| Compound | Symmetry | System | Functional | Strain normal to the (0001) plane [%] |
|---|---|---|---|---|
| trigonal ScGe2SbTe5 | P3m1 | (0001) biaxial strain, ε = +3% | rev-vdW-DF2 | -2.451 |
| CoCu | P63/mmc | +1% biaxial strain in the (0001) plane | PBEsol | -0.617 |
| rhombohedral In5Cl9 | R-3c | (0001) biaxial strain, ε = -2.4% | PBEsol | 1.587 |
| WC-type tantalum monoarsenide | - | (0001) biaxial strain, ε = +1.5% | PBE | -1.167 |
| Zr3Mo3Si2 | R32 | +2% biaxial strain in the (0001) plane | PBEsol | -1.773 |
| theta-tantalum(III) nitride | P-6m2 | (0001) biaxial strain, ε = +0.5% | PBEsol | -0.182 |
| hexagonal lanthanum tribromide | - | (0001) biaxial strain, ε = -2.4% | PBEsol | 2.501 |
| trigonal Au3Ag4In5 | P3m1 | (0001) biaxial strain, ε = -1% | PBE+D3(BJ) | 0.828 |
| Li2FeP2S6 | P312 | +1% biaxial strain in the (0001) plane | PBEsol | -0.567 |
| hexagonal Ta3SnS6 | P6_3/mcm | (0001) biaxial strain, ε = -1% | PBE | 0.476 |
| rhombohedral Al4Zr2C5 | R-3m | (0001) biaxial strain, ε = +1.5% | r²SCAN | -0.586 |
| trigonal HfSnO4 | P-3m1 | (0001) biaxial strain, ε = +2% | PBE+D3(BJ) | -1.286 |
| alpha-tungsten hemicarbide | P-3m1 | (0001) biaxial strain, ε = -1.6% | PBEsol | 1.564 |
| Sc5Ga2N7 | R-3m | +0.5% biaxial strain in the (0001) plane | PBE | -0.218 |
| hexagonal BiNbSe4 | P-6m2 | (0001) biaxial strain, ε = -1.2% | PBE+D3(BJ) | 1.048 |
| In2Ga2Se3Te | P3m1 | -2.4% biaxial strain in the (0001) plane | r2SCAN+D3(BJ) | 1.391 |